First-principles data

tetragonal Pt2AuZn3(110) surface (space group P4/mmm), thickness t = 6.0 Å
functional: HSE
theoretical E_g: 0.00 eV

rhombohedral La3Ru2 (space group R-3c), neutral H at an interstitial site (H_i), supercell of 30 atoms, under lanthanum-rich conditions
functional: r²SCAN+SOC
remark: doubtful: it includes the strain energy of another functional's geometry
E_f: -0.64 eV

tetragonal TiAlN (space group I-4m2)
functional: HSE
average DOS within approximately ±0.4 eV of the Fermi level: 0.379 states/eV per atom

InSiS3, neutral In-site vacancy (V_In) in a sheet, periodic cell with 30 atoms
functional: v2-sregTM
remark: doubtful
E_vac − E_F: 5.56 eV